Computed values

1. Ge, C on a lattice site, zero net charge: HSE06 (partly with r2SCAN force constants) + T-matrix (remark: not checked against measurements) lowest-lying phonon scattering resonance frequency, phase-shift derived, sharp or broad 3.9 THz
2. bare amorphous Al2O3, surface Al atom (bonded to 4 O; 2.4 Å below the adsorbate-free surface's top heavy atom) beside reacted InMe3 (split into C2H6In (on O) and CH3 (on Al)), coverage 0.90 per nm²: HSE06 ΔSCF on r2SCAN+rVV10 geometries (remark: its lab check passed, but had no case like this; one small patch, and a learned potential made the glass; other products may be lower) ΔEB(Al 2p3/2) relative to the substrate line 0.34 eV
3. reaction cyclo[CH(Si)CHCHCHCH]* → (Cp)* + Si* on Mo/Si-terminated tetragonal MoSi2(110): optB88-vdW//rev-vdW-DF2 (remark: not checked against measurements) surface reaction energy ΔE, each adsorbate in its own cell -0.29 eV
4. acetic acid adsorbed on fluorinated anatase TiO2(001), with 4.7 terminal F per nm², molecularly adsorbed at 0.78 per nm²: r2SCAN+rVV10 (remark: the real surface's reconstruction is left out) min. d(O–Ti), adsorbate O to surface Ti 1.99 angstrom, shortest donor-H-to-acceptor distance in O-H···F hydrogen bonds from the adsorbate 1.68 angstrom, largest Δr(C–O) upon adsorption -0.063 angstrom, largest Δr(O–H) upon adsorption 0.023 angstrom, largest adsorption-induced change in C-C bond length -0.015 angstrom
5. TeZn, Co dopant on a Zn site, spin magnetic moments of 3 and 2 μB in charge states 0 and -1, respectively: DFT-HSE06 generalised configuration coordinate offset ΔQ between the 0 and -1 charge states 2.83 amu^½ Å, largest single-atom relaxation between charge states 0 and -1 0.14 angstrom
6. bare tetragonal SrTiO3(001), SrO-ended, ordered monolayer of the phosphonic acid C4H11O3P (R-PO(OH)2 → RPO3H* + H*, R = butyl, H* on a surface anion), 4.95 molecules per nm², 3 per cell: optB88-vdW on rev-vdW-DF2 geometries (remark: not checked against measurements) SAM formation energy per molecule vs the unfunctionalized surface and gas-phase precursor (negative if exothermic) -3.22 eV
7. AlN, complex of an Al monovacancy and a C dopant on a N site, M_tot = 0 μ_B at q = -2, M_tot = 1 μ_B at q = -3, metastable state at q = -2: HISS (remark: the pair isn't bound at some charges; this method missed its lab check) (2-/3-) CTL above the VBM 3.52 eV, (2-/3-) CTL below the CBM 3.10 eV
8. NV2 [P-31m], Zr dopant on a vanadium site: RPBE on r2SCAN geometries (remark: not checked against measurements) Zr impurity formation energy, referenced to bulk Zr and bulk V 0.50 eV